Computed values

formula; system; theory; remark; s-channel spin population in the atom's projector augmented-wave sphere [electrons]; l = 1 projected spin population in the atom's PAW augmentation sphere [electrons]
glassy InGaZnO4; "O atom (neighbours Zn at 1.97 Å (which has 3 O), Ga at 1.98 Å (5 O), Ga at 2.02 Å (5 O), In at 2.07 Å (5 O); 2.6 Å from the defect) at an O vacancy (charge +1; the missing O was bonded to 3 In and 1 Zn; nearest metals Zn at 1.8 Å, In at 2.2 Å, In at 2.4 Å, In at 2.5 Å and Zn at 3.0 Å)"; r2SCAN meta-GGA; "a learned potential made the glass; this form is never the stable one in HSE06"; 0.005; 0.039